Simulation summary

When a Ga atom (bonded to 4 O; 3.50 Å from the defect) at interstitial H (charge -1; as H on metal; nearest metals Zn at 1.7 Å, In at 1.9 Å, In at 3.4 Å, Zn at 3.5 Å and Ga at 3.5 Å) in reduced-density amorphous InGaZnO4 (ρ = 4.75 g cm⁻³) is calculated with r2SCAN (remark: not checked against measurements; a learned potential made the glass; usually not the lowest form at this charge; includes a lasting rearrangement of the glass; without the cell's charged background, about 0.2 eV higher per unit of positive charge; with the core hole its sign may differ), the initial-state Ga 1s core-level shift (CLS) from the mean Ga binding energy in the defect-free film is -0.17 eV and the defect-induced initial-state shift in the Ga 1s binding energy of the same atom is -0.16 eV.